{"compound": "C", "space_group": "Fd-3m", "system": "O on C's site, charge -2, no free-carrier scattering", "method": "PBEsol (partly with r²SCAN force constants) + T-matrix and Boltzmann transport", "remark": "the same calculation in r2SCAN missed its lab check on dopants that give free carriers; from a small supercell, whose images affect the defect strongly", "number density of defects degrading the 300 K lattice thermal conductivity by 10% [cm^-3]": 1.9e+18, "number density of defects degrading the 300 K lattice thermal conductivity by 50% [cm^-3]": 2.6e+19}
{"compound": "3C-GaP", "system": "Sb at the Ga position (Sb_{Ga}), charge state +2, free-carrier scattering neglected", "method": "r²SCAN + T-matrix and Boltzmann transport", "remark": "this method missed its lab check on dopants that give free carriers; the defect's scattering is probably a little low", "number density of defects degrading the 300 K lattice thermal conductivity by 10% [cm^-3]": 9.5e+18, "number density of defects degrading the 300 K lattice thermal conductivity by 50% [cm^-3]": 1.4e+20}
{"compound": "cassiterite (SnO2)", "system": "C at the O position (C_{O}), C shifted off its lattice site (interstitial-like, adjacent vacancy), net defect charge +4, no phonon scattering by carriers, direction-averaged", "method": "r²SCAN + T-matrix and Boltzmann transport", "remark": "this method missed its lab check on dopants that give free carriers; the defect's scattering is probably a little low", "number density of defects degrading the 300 K lattice thermal conductivity by 10% [cm^-3]": 4.1e+18, "number density of defects degrading the 300 K lattice thermal conductivity by 50% [cm^-3]": 5.6e+19}
{"compound": "4H-SiC", "system": "Al at the C position (Al_{C}), polytype 4H, site C_h, q = -1, carrier scattering excluded, direction-averaged", "method": "PBEsol (partly with r²SCAN force constants) + T-matrix and Boltzmann transport", "remark": "the same calculation in r2SCAN missed its lab check on dopants that give free carriers; the defect's scattering is probably a little low; from a small supercell, whose images affect the defect strongly", "number density of defects degrading the 300 K lattice thermal conductivity by 10% [cm^-3]": 2.9e+18, "number density of defects degrading the 300 K lattice thermal conductivity by 50% [cm^-3]": 6.3e+19}
{"compound": "bixbyite In2O3", "system": "Sb at the In position (Sb_{In}), In(S6) site, q = +2, without phonon-carrier scattering", "method": "HSE06 (partly with r²SCAN force constants) + T-matrix and Boltzmann transport", "remark": "the same calculation in r2SCAN missed its lab check on dopants that give free carriers; the defect's scattering is probably a little low", "number density of defects degrading the 300 K lattice thermal conductivity by 10% [cm^-3]": 2.7e+20}
{"compound": "zinc-blende BN", "system": "P at an interstitial site (P_{i}), charge state +3, free-carrier scattering neglected", "method": "PBEsol (partly with r²SCAN force constants) + T-matrix and Boltzmann transport", "remark": "the same calculation in r2SCAN missed its lab check on dopants that give free carriers; the defect's scattering is probably a little low; from a small supercell, whose images affect the defect strongly", "number density of defects degrading the 300 K lattice thermal conductivity by 10% [cm^-3]": 2.8e+18, "number density of defects degrading the 300 K lattice thermal conductivity by 50% [cm^-3]": 4.1e+19}
{"compound": "corundum-type Ga2O3", "system": "P at the Ga position (P_{Ga}), neutral defect, directionally averaged", "method": "HSE06 (partly with r²SCAN force constants) + T-matrix and Boltzmann transport", "remark": "the same calculation in r2SCAN missed its lab check", "number density of defects degrading the 300 K lattice thermal conductivity by 10% [cm^-3]": 7.1e+19}
{"compound": "zinc-blende BAs", "system": "Be at the B position (Be_{B}), charge state -1, free-carrier scattering neglected", "method": "PBEsol (partly with r²SCAN force constants) + T-matrix and Boltzmann transport", "remark": "the same calculation in r2SCAN missed its lab check on dopants that give free carriers", "number density of defects degrading the 300 K lattice thermal conductivity by 10% [cm^-3]": 1.8e+18, "number density of defects degrading the 300 K lattice thermal conductivity by 50% [cm^-3]": 2e+19}